We ran rev-vdW-DF2 on adsorbed TaBr2 on ε-TaN(10-11) (N termination) (remark: this method missed its lab check) and found that its formation energy relative to Ta(s), HBr(g) and H2(g) is -3.65 eV.

We ran r²SCAN with semicore states on an In atom (bonded to 6 O at 2.10 to 2.31 Å) in am-In2O3 (pristine, quenched model 4) (remark: such values missed their lab check, which had only other elements; a learned potential made the glass) and found that its ¹¹⁵In NQCC (C_Q) is 169 MHz.

When the reaction [Ta(C4H4O6)(OH)3(H2O)](aq) ⇌ [Ta(C4H3O6)(OH)3]⁻(aq) + H2O + H⁺(aq) (ligand, in any protonation state: L-tartrate) is calculated with DLPNO-CCSD(T)/CBS//B3LYP-D4 plus ωB97M-V/SMD solvation with no outer waters and a literature proton hydration energy (remark: the same calculation in ωB97M-V/SMD missed its lab check; the method's mean absolute error on like measurements is 4.4 log units), the dissociation constant (pKa, 25 °C) is 0.3.

When Sr3Al2Si2 (Immm) (r2SCAN structure, axes a < b < c) is calculated with HSE, the areal ballistic conductance for transport normal to the (111) plane is 0.222 ×10¹⁵ S/m².

We ran HISS on O-vacancy defect in an a-In-Zn-O film composition of In:Zn = 1:3 (atomic) (number of atoms: 153, sample index: 6, Fermi level: CBM, reference: ½O2) (remark: a learned potential made the glass; not checked against measurements) and found that its formation energy E^f[X^q] of the lowest-energy site, q = +2 is 2.58 eV and its formation energy E^f[X^q] of the lowest-energy site, q = 0 is 2.96 eV.

We ran rev-vdW-DF2 on SiCl2N(C(CH3)(NCH(CH3)2))(CH(CH3)2)(ads) on Si-term. NiSi2(111) (remark: this method missed its lab check) and found that its ΔEf (references: CH4(g), NH3(g), SiH4(g), HCl(g), H2(g)) is 3.53 eV.

We ran transition-state theory on r²SCAN+rVV10 on the reaction Si-O + HF → Si-F + H-O of one molecule with one Si-O bond in porous organosilicate glass (SiCOH) with two methyl groups to three Si (modelled as Si27C18O45H54) (at one 1.62 Å bond picked as typical, with the attacked Si bonded to 3 O and 1 C, and the leaving O to 2 Si at an angle of 141° to the bond) (remark: not checked against measurements; the glass is a bond-switching model; no tunnelling or back reaction) and found that its log10 prefactor (s⁻¹, incl. ZPE term, 25 °C) is 12.7, its log10 of the rate constant in s⁻¹ from the pre-reaction complex at 400 °C is 2.3, its log10 of the reaction rate per bond in s⁻¹ at 400 °C, in equilibrium with the gas at 1 bar is -1.4, its log10 prefactor (s⁻¹, incl. ZPE term, 400 °C) is 12.1, its log10 of the rate constant in s⁻¹ from the pre-reaction complex at 900 °C is 6.3 and its log10 of the reaction rate per bond in s⁻¹ at 900 °C, in equilibrium with the gas at 1 bar is 1.5.

We ran r²SCAN on HSE06 geometries on a pair made of the carbon interstitial and the hydrogen interstitial in silicon-I (charge 0, spin 1/2, about C1 symmetry, nucleus: Si with 1 C at 1.89 Å and 3 Si at 2.32 to 2.43 Å, 3.15 Å from the atom with the most spin) and found that its Voronoi atomic spin population ρ is 0.017 electrons.

When the reaction O-H* + Hf(MeCp)2Me(OMe) → O-Hf(MeCp)2Me* + MeOH (Hf(MeCp)2Me(OMe) = methoxo(methyl)bis(methylcyclopentadienyl)hafnium) on amorphous TiO2 film surface with an areal OH density of 4.1/nm² (surface cell area 1.46 nm², p = 10 Pa) is calculated with transition-state theory on HSE06-D3(BJ)//r²SCAN+rVV10 (remark: r2SCAN+rVV10 missed its lab check on sticking probabilities; one patch of a glass that a learned potential made; with estimated vibrations), the lg(r_net / s⁻¹) per site, competing pathways excluded, T = 150 °C is 4.1, the lg(r_net / s⁻¹) per site, competing pathways excluded, T = 250 °C is 4.1, the lg(r_net / s⁻¹) per site, competing pathways excluded, T = 350 °C is 4.0 and the lg(r_net / s⁻¹) per site, competing pathways excluded, T = 450 °C is 4.0.

We ran HISS on a Si dangling bond (backed by three Si, a model of the Pb1 centre) near the interface of SiO2 on Si(001) (0.6 Å into the Si from interface 2, total charge 0, reaction: Si-H + HCl → Si-Cl + H2) (remark: one path at one site in one model; not checked against measurements) and found that its Ea,fwd is 1.23 eV, its reverse activation energy is 1.83 eV and its reaction energy is -0.60 eV.

We ran PBEsol on rescaled r²SCAN geometries on an unsupported (100) film with a thickness of 3.07 nm, made of nickel monosilicide (NiSi) (#62) (48-atomic-layer slab, both surfaces Si-terminated, unrelaxed spacing of 0.87 Å to the subsurface Ni layer, T = 300 K, transport along [001]) (remark: not checked against measurements) and found that its ballistic Landauer conductance per unit width at μ − EF = -0.2 eV is 14.5 G₀/nm, its ballistic Landauer conductance per unit width at μ − EF = -0.1 eV is 15.7 G₀/nm, its ballistic Landauer conductance per unit width at μ − EF = +0.1 eV is 16.2 G₀/nm and its ballistic Landauer conductance per unit width at μ − EF = +0.2 eV is 16.9 G₀/nm.

When gaseous RhCl4⁻ (anion of: rhodium tetrachloride) is calculated with ωB97M-V//ωB97X-D3(BJ), the ground-state spin multiplicity (2S + 1) is 3.

We ran binary-encounter-Bethe (BEB) theory on Hartree-Fock orbitals with an ωB97M-V threshold on gaseous NiH(acac) (name: (acetylacetonato)hydridonickel) (remark: not checked against measurements; its ionization threshold is unsure; Hartree-Fock's electronic state may differ from DFT's) and found that its total cross section for ionization by electron impact at 10 eV is 0.192 Å², its total cross section for ionization by electron impact at 12 eV is 0.741 Å², its total cross section for ionization by electron impact at 15 eV is 1.86 Å², its total cross section for ionization by electron impact at 20 eV is 4.74 Å², its total cross section for ionization by electron impact at 30 eV is 9.61 Å² and its total cross section for ionization by electron impact at 50 eV is 14.3 Å².

We ran GGA-PBEsol on a cobalt substitutional in bcc tantalum (remark: this method missed its lab check) and found that its ΔE^f (hydrostatic, ΔV/V0 = -1.5%) is -152 meV, its ΔE^f (hydrostatic, ΔV/V0 = +1.5%) is 146 meV, its strain-induced change in formation energy, (110) biaxial strain of -2% is -223 meV, its strain-induced change in formation energy, (110) biaxial strain of +2% is 155 meV, its formation energy change ΔE_form (uniaxial stress ∥ [100], -1% strain) is -28 meV and its formation energy change ΔE_form (uniaxial stress ∥ [100], +1% strain) is 25 meV.

We ran rev-vdW-DF2 on r²SCAN+rVV10 geometries on the reaction Si-O + NH3 → Si-NH2 + H-O of one molecule with one Si-O bond in borophosphosilicate glass with three B and two P to 14 Si (modelled as Si28B6P4O75) (at one 1.66 Å bond picked for a low transition state, with the attacked Si bonded to 4 O, and the leaving O to 1 P and 1 Si at an angle of 123° to the bond) (remark: barely checked against measurements; the glass is a bond-switching model; other bonds change too; probably about 0.2 eV too low, to judge by coupled cluster on molecules) and found that its ETS − E(lowest state of the molecule beside the bond) is 0.95 eV.

When SiHCl2 on CH2CHCH2-covered, Si-terminated CoSi2(111) (CH2CHCH2 coverage 6.3 nm⁻²) (periodic surface cell of 1.12 square nanometres) is calculated with rev-vdW-DF2 (remark: the surface itself rearranges; an adsorbed state may be short-lived; the search may have missed a lower arrangement of the layer), the net Bader charge of the adsorbate is -0.07 e, the work function shift upon adsorption is 0.50 eV and the highest-frequency harmonic mode of the adsorbate is 2037 cm-1.

When monoclinic P21/c ZrO2 doped with 6.25% Ce on the cation sites (Zr30Ce2O64 SQS supercell, one configuration, matched to the polar phase's (001) plane at +3% biaxial strain, own lowest-energy orientation) is calculated with r²SCAN+rVV10 (remark: not checked against measurements), the minimum pseudocubic lattice parameter is 5.138 Å, the bpc (apc ≤ bpc ≤ cpc) is 5.240 Å and the longest pseudocubic axis is 5.447 Å.

When the gas-phase reaction Si(iPr)(OMe)3 → Si(OMe)3 + iPr is calculated with ωB97M(2)//PBE0-D3(BJ), the ΔH_diss(298 K) of the bond is 380.1 kJ/mol.

When the reaction SiFCl2Br(g) → SiFClBr(g) + Cl(g) is calculated with CCSD(T)//ωB97X-D3(BJ) (remark: not checked against measurements), the bond strength (BDE, 0 K) is 4.76 eV.

We ran r²SCAN+rVV10 on a free-standing (101) film of 8 cation layers cut from polar orthorhombic (Pca21) HfO2 (polar axis c, with 1 × (3 O replaced by 2 N) on each face per 36 Å² cell, faces named by its polarization as cut) (remark: not checked against measurements; the film left that phase as it relaxed, and what it became depends on the search) and found that its ⟨q_Bader⟩ of cations in cation layer 1 (numbered from the surface that P points to) is 2.45 e, its ⟨q_Bader⟩ of cations in cation layer 2 (numbered from the surface that P points to) is 2.57 e, its ⟨q_Bader⟩ of cations in cation layer 3 (numbered from the surface that P points to) is 2.63 e, its ⟨q_Bader⟩ of cations in cation layer 4 (numbered from the surface that P points to) is 2.66 e, its ⟨q_Bader⟩ of cations in cation layer 5 (numbered from the surface that P points to) is 2.66 e and its ⟨q_Bader⟩ of cations in cation layer 6 (numbered from the surface that P points to) is 2.63 e.

When CHNH adsorbed on Mo(110) is calculated with r²SCAN+rVV10//rev-vdW-DF2 (remark: the same calculation in rev-vdW-DF2 missed its lab check), the ΔE_form with CH4, NH3 and H2 gases as the energy reference is -0.15 eV.

We ran scalar-relativistic CCSD(T) on the isolated neutral As–Ba diatomic system (lowest-energy state found, with respect to the isolated atoms) (remark: not checked against measurements) and found that its pair interaction energy at an interatomic distance of 2.4 Å is -0.692 eV.

When F atom elimination from CoOF2 upon gas-phase electron capture to leave the CoOF⁻ anion is calculated with PBE0-D3(BJ)//ωB97X-D3(BJ) (remark: not checked against measurements), the thermodynamic threshold energy at 0 K is 0.07 eV.

We ran ωB97M-V//ωB97X-D3(BJ) on gaseous C6H5FN (SMILES [NH]c1ccc(F)cc1) (remark: not checked against measurements) and found that its AEA is 1.57 eV.